Calculated properties

crystal & symmetry & case & theory & remark & result \\
\hline
cadmium monosulfide & P6₃mc & twin-like I3 (T2) stacking fault on (0001) planes & HSE06 on r2SCAN geometries & not checked against measurements & fault energy per unit area 11.8 mJ/m² \\
clean Cu(111) surface & - & reaction [C6H4N3]* + HfCp(NMe2)3 → NMe2* + [C6H4N3]Hf(C5H5)(NMe2)2* (HfCp(NMe2)3 = (cyclopentadienyl)tris(dimethylamido)hafnium) at a full inhibitor layer of benzotriazole (bound by benzotriazole → C6H4N3* + ½ H2; 4.7 per nm²), less one molecule per cell,, 1.48 nm² slab cell, gas phase at 10 Pa & transition-state theory on r2SCAN+rVV10 & not checked against measurements; a higher saddle may lie on the way; a surface atom is drawn up, over an unknown barrier; from a constrained structure, not a true saddle; with estimated vibrations & log10 of the net turnover frequency in s⁻¹ at 150 °C, neglecting competing reactions -22.6; log10 of the net turnover frequency in s⁻¹ at 250 °C, neglecting competing reactions -18.8; log10 of the net turnover frequency in s⁻¹ at 350 °C, neglecting competing reactions -16.5 \\
layer of adsorbed CH₂CHCH₂ on silicon-terminated NiSi₂ (111) & - & slab cell with a surface area of 1.15 nm² & rev-vdW-DF2 & not checked against measurements; the surface itself rearranges; a forced packing, past saturation & average formation energy per adsorbate at a coverage of 8.7 nm⁻², relative to gas-phase CH₄ and H₂ 3.30 eV; average formation energy per adsorbate at a coverage of 9.5 nm⁻², relative to gas-phase CH₄ and H₂ 3.73 eV \\
aqueous oxidation of the Si-H bond of Si(OSiH3)(SiH3)2-H (a cluster model of silicon's native oxide) by H2O2 & - & 3 extra explicit H2O, [etchant] = 1 M, multistep oxidation pathway & ωB97M-V/SMD//B3LYP-D4 & this method missed its lab check & gas-phase electronic contribution to the activation free energy at 25 °C 76.2 kJ/mol; continuum solvation contribution to the Gibbs energy of activation at 25 °C -0.1 kJ/mol; zero-point correction to the Gibbs free energy barrier at 25 °C -4.6 kJ/mol; thermal contribution to the activation enthalpy (excluding zero-point energy) at 25 °C -3.1 kJ/mol; ΔG‡ − ΔH‡ at 25 °C (entropic term, −TΔS‡) 60.2 kJ/mol \\
methylated amorphous SiO₂ with 2.8 Si-CH₃/nm² and 1.4 OH/nm² (model of SiOCH) & - & reaction O-H* + RuCpEt(CO)2 → O-Ru(C5H5)(CO)2* + C2H6 (RuCpEt(CO)2 = dicarbonyl(cyclopentadienyl)(ethyl)ruthenium) at a full inhibitor layer of acetic acid (bound by AcOH + OH* → C2H3O2* + H2O; 0.7 per nm²), in-plane cell area 1.45 nm² & r2SCAN+rVV10 & one patch of a glass that a learned potential made; the slab may have a lower form & partial charge of the reacting O atom at the transition state from Bader analysis -1.57 e; partial charge of the reacting H atom at the transition state from Bader analysis 0.24 e; partial charge of the reacting Ru atom at the transition state from Bader analysis 0.93 e; partial charge of the reacting C atom at the transition state from Bader analysis -0.20 e \\
surface reaction TaH₂* + H* → TaH* + H₂* on the Si-terminated TaSi₂(101̄2) surface & - & - & RPBE//rev-vdW-DF2 & the surface itself rearranges & transition-state energy relative to the separately adsorbed reactants 0.90 eV \\
Cl/TiN(100) with 2.8 Cl atoms nm⁻² adsorbed on the originally clean surface & - & reaction Cl(g) → Cl(surface), 0.71 nm² slab cell & rev-vdW-DF2//r2SCAN+rVV10 & not checked against measurements & avg. reaction energy, zero to current coverage -3.82 eV \\
hafnium(IV) silicate & I4₁/amd & Nb dopant on a Hf site & HSE06 & less sure for a partly filled d or f shell; the host's gap may be too narrow; this method missed its lab check & (+1/0) level relative to the valence band maximum 3.81 eV; (+1/0) level's depth below the conduction band minimum 3.41 eV; (0/-1) level relative to the valence band maximum 5.51 eV; (0/-1) level's depth below the conduction band minimum 1.71 eV \\